First-principles data

| compound | space group | case | functional | remark | result |
|---|---|---|---|---|---|
| In7GaP5As3 | P3m1 | neutral vacancy on the phosphorus sublattice (VP) (site 3 of 5), cell size N_atoms = 48 | r²SCAN+rVV10 | doubtful: the moment doesn't fit the electron count, so bands are partly filled on this k-mesh | total spin magnetic moment of the cell 0.875 μB; maximum local spin moment 0.073 μB |
| BaMg2O3 | Immm | (100) surface, 7.1 Å film | PBEsol | - | surface energy γ 1.24 J m⁻² |
| Nb4Mo | I4/m | (110) surface plane, slab thickness = 20.6 Å | r²SCAN | - | electronic density of states near the Fermi level (within about 0.2 eV) 1.063 states/eV per atom |
| Zr4NbAu3 | P4/mmm | Sc substituting for Nb, 1 in 4 | r²SCAN | - | electronic density of states near the Fermi level (within about 0.4 eV) 1.120 states/eV per atom |
| MgCdZnSe3 | Cm | neutral vacancy on the selenium sublattice (VSe) (next to 2 Cd, 1 Mg and 1 Zn), cell size N_atoms = 36 | SCAN | - | calculated width of the largest electronic gap close to E_F 1.989 eV; calculated energy gap between occupied and unoccupied states 1.989 eV |
| Na2HgSnSe4 | I-4 | - | PBEsol | - | incompressibility 24 GPa |
| Ca2Pt2GaSn3 | Cm | neutral calcium on the platinum site (CaPt) (next to 3 Ca, 2 Ga and 4 Sn), cell size N_atoms = 32 | r²SCAN+SOC | - | electronic density of states near the Fermi level (within about 0.4 eV) 0.353 states/eV per atom |
| In2Al5P2As5 | R3m | - | PBEsol | - | E_form -0.37 eV/atom |
| Ag8Al | I4/mmm | (100) surface plane, slab thickness = 4.3 Å | PBEsol | doubtful | work function Φ 4.31 eV |
| Ti5In6 | Immm | neutral vacancy on the titanium sublattice (VTi) (site 3 of 3), 33-atom supercell, Ti-rich conditions | LDA | doubtful: it includes the strain energy of another functional's geometry | E_form 1.60 eV |
| In3NP2 | Cmc2_1 | (110) surface plane, slab thickness = 11.5 Å | r²SCAN | - | electron affinity χ 4.35 eV |
| Rh3GeBi2 | Cmc2_1 | (100) surface plane, slab thickness = 5.8 Å | r²SCAN+SOC | doubtful: it includes the strain energy of another functional's geometry | surface energy γ 0.71 J m⁻² |
| In3AlAs2Sb2 | Pmm2 | neutral vacancy on the arsenic sublattice (VAs) (next to 2 Al and 2 In), relative to the pure elements, supercell of 32 atoms | PBEsol | - | E_form 2.85 eV |
| Mg3In2Sn3 | P-1 | substitutional gallium on the indium site (GaIn), substitution level 1/8 | r²SCAN | doubtful: it relaxed to a cell whose proportions differ from the given one's by over 8% | electronic density of states near the Fermi level (within about 0.4 eV) 0.368 states/eV per atom |
| NbPt3 | I4/mmm | - | r²SCAN+SOC | - | electronic density of states near the Fermi level (within about 0.4 eV) 0.528 states/eV per atom |
| Hf5Zn | P4/mmm | (110) surface, 4.4 Å film | LDA | doubtful: it includes the strain energy of another functional's geometry | surface energy γ 1.97 J m⁻² |
| In4AlP3As2 | Imm2 | - | TASK | - | calculated bandgap energy 1.77 eV |
| Mg3Zn4O7 | Imm2 | substitutional lanthanum on the magnesium site (LaMg) (site 2 of 2), substitution level 1/6 | r²SCAN+SOC | doubtful: it includes the strain energy of another functional's geometry | energy of substitution 0.34 eV |
| ScFeSi | P4/nmm | (100) surface plane, slab thickness = 11.7 Å | PBEsol+DMFT | - | largest persistent d-electron local moment in the paramagnet 0.900 μB; largest equal-time local magnetic moment of any d shell 1.875 μB; mass enhancement m*/m 1.527 |
| Ga3AlN2P2 | P1 | neutral vacancy on the nitrogen sublattice (VN) (site 3 of 4), relative to the pure elements, supercell of 32 atoms | r²SCAN+D4 | - | E_form 2.50 eV |
| Y2Te3 (yttrium(III) telluride) | Fddd | (100) surface plane, slab thickness = 8.6 Å | r²SCAN | - | surface energy γ 0.70 J m⁻² |
| Sc4FeCoSi2Ge2 | Cm | - | LDA | - | electronic density of states near the Fermi level (within about 0.4 eV) 0.674 states/eV per atom |
| Si2C | P2/m | (110) surface, 7.7 Å film | PBEsol | - | surface energy γ 1.59 J m⁻² |
| TiGeN2O | Cc | - | TM | doubtful | m_e* 2.14 mₑ |
| Mn3Fe8Si5 | Pm-3m | neutral Si-on-Fe antisite, 32-atom cell | r²SCAN | doubtful | electronic density of states near the Fermi level (within about 0.4 eV) 0.477 states/eV per atom; spin polarisation near the Fermi level 71.72 %; total spin magnetic moment of the cell 20 μB; maximum local spin moment 2.960 μB |
| ordered GaSe0.625S0.375 | P3m1 | substitutional tin on the gallium site (SnGa) (site 2 of 8), substitution level 1/24 | r²SCAN+D3(BJ) | - | calculated energy gap between occupied and unoccupied states 0.000 eV |
| SiO2 (silica) | Ibam | substitutional gallium on the silicon site (GaSi) (site 1 of 2), substitution level 1/18 | PBEsol | - | total spin magnetic moment of the cell 1 μB; maximum local spin moment 0.121 μB |
| NbCrCo | Amm2 | - | SCAN+rVV10 | - | electronic density of states near the Fermi level (within about 0.4 eV) 1.132 states/eV per atom |
| Mn2Fe9Co5 | P4/mmm | neutral vacancy on the cobalt sublattice (VCo) (site 3 of 3), relative to the pure elements, supercell of 32 atoms | PBEsol | - | E_form 2.07 eV |
| Cs2SnBrI3 | Immm | - | PBEsol | - | E_form -1.35 eV/atom |
| SrMgAu2Ge2 | P-3m1 | (11-20) surface plane, slab thickness = 6.6 Å | r²SCAN+SOC | - | work function Φ 3.56 eV |
| La3Mn2Sb3O14 | R-3m | substitutional aluminum on the manganese site (AlMn) (8-fold site), substitution level 1/4 | PBEsol | doubtful: the moment doesn't fit the electron count, so bands are partly filled on this k-mesh | calculated width of the largest electronic gap close to E_F 0.675 eV; calculated energy gap between occupied and unoccupied states 0.000 eV |